SnGeTe2 (P63mc) was studied in HSE06, where its computed minimum direct band gap equals 1.01 eV.

LiBe₂AlGe₄S₈Cl₈ (Cc, no. 9) was studied in HSE06, where its computed minimum direct band gap equals 3.73 eV.

Ba₂Cd(BO₃)₂ (Ccce, no. 68) was studied in r2SCAN0, where its computed minimum direct band gap equals 5.75 eV, its density ρ equals 4.68 g cm⁻³ and its energy relative to the most stable decomposition products equals 93 meV atom⁻¹.

Within HSE06, Tl₄Si₂Te₅Se (P2₁, no. 4) is found to have a computed minimum direct band gap of 1.06 eV.

Within HSE06, Ca₃Al₂Ge₃O₁₂ (I4₁/acd, no. 142) is found to have a computed minimum direct band gap of 5.41 eV. As measured, Ca3Al2Ge3O12 (garnet, Ia-3d) has an optical gap of 6.0 eV (approximate, absorption edge near 210 nm, diffuse reflectance).

SmInS₃ (Pnma, no. 62) was studied in HSE06+D3 (remark: 4f levels left out), where its computed minimum direct band gap equals 1.85 eV.

Within HSE06, CuHg₂AlTe₄ (P222₁, no. 17) is found to have a computed minimum direct band gap of 0.83 eV, a density ρ of 6.64 g cm⁻³ and an energy relative to the most stable decomposition products of 16 meV atom⁻¹.

SnO(SeO3) (Pc) was studied in r2SCAN+rVV10, where its computed minimum direct band gap equals 2.32 eV.

tribarium silicate (Pa3̄, no. 205) was studied in r2SCAN0, where its computed minimum direct band gap equals 5.66 eV, its bandgap calculated with spin–orbit coupling (SOC) equals 5.61 eV, its density ρ equals 5.57 g cm⁻³ and its energy relative to the most stable decomposition products equals 63 meV atom⁻¹.

Rb₂PbO₃ (Cmc2₁, no. 36) was studied in HSE06, where its computed minimum direct band gap equals 2.73 eV and its bandgap calculated with spin–orbit coupling (SOC) equals 2.73 eV.

Mg₄ZnGe₄Te₉ (R3m, no. 160) was studied in r2SCANh, where its computed minimum direct band gap equals 2.30 eV, its bandgap calculated with spin–orbit coupling (SOC) equals 1.87 eV, its density ρ equals 4.81 g cm⁻³ and its energy relative to the most stable decomposition products equals 87 meV atom⁻¹.

CsAgIn₂Te₄ (P3₁21, no. 152) was studied in HSE06, where its computed minimum direct band gap equals 0.94 eV.

Ir₂SnP₂Te (Pc, no. 7) was studied in HSE06, where its computed minimum direct band gap equals 0.54 eV, its density ρ equals 10.36 g cm⁻³ and its energy relative to the most stable decomposition products equals 100 meV atom⁻¹.

Within HSEsol, Li₃TaZn₂As₄ (P4̄2m, no. 111) (no spin) is found to have a computed minimum direct band gap of 2.30 eV and a density ρ of 5.02 g cm⁻³.

Within HSEsol, PbGa₄S₄ (Pa3̄, no. 205) is found to have a computed minimum direct band gap of 2.35 eV, a bandgap calculated with spin–orbit coupling (SOC) of 2.20 eV, a density ρ of 5.10 g cm⁻³ and an energy relative to the most stable decomposition products of 52 meV atom⁻¹.

Cs(OF₂)(PF₆) (P1̄, no. 2) was studied in HSE06, where its computed minimum direct band gap equals 6.03 eV.

Within HSE06, LiScSn (F-43m) is found to have a computed minimum direct band gap of 1.38 eV, a density ρ of 3.76 g cm⁻³ and an energy relative to the most stable decomposition products of 212 meV atom⁻¹.

Zn5Ga12O2N14 (Pm) was studied in HSE06, where its computed minimum direct band gap equals 1.93 eV.

Within HSE06, SrYbZn₂O₄ (P2₁/c, no. 14) is found to have a computed minimum direct band gap of 0.33 eV.

Within HSE06, AgGa₃As₂S₂ (P4̄m2, no. 115) is found to have a computed minimum direct band gap of 1.18 eV, a bandgap calculated with spin–orbit coupling (SOC) of 1.12 eV, a density ρ of 4.91 g cm⁻³ and an energy relative to the most stable decomposition products of 35 meV atom⁻¹.

Cd₂ZnO₃ (Cmc2₁, no. 36) was studied in HSE06+D3, where its computed minimum direct band gap equals 1.44 eV, its density ρ equals 6.55 g cm⁻³ and its energy relative to the most stable decomposition products equals 57 meV atom⁻¹.

Within HSE06, TlAgTe (Pnma, no. 62) is found to have a computed minimum direct band gap of 1.21 eV.

MgZnS₂ (R3m, no. 160) was studied in HSE06, where its computed minimum direct band gap equals 3.58 eV, its density ρ equals 2.99 g cm⁻³ and its energy relative to the most stable decomposition products equals 24 meV atom⁻¹.

Within HSE06, K₃Na₃Sc₂In₄O₁₂ (C2/m, no. 12) is found to have a computed minimum direct band gap of 4.41 eV.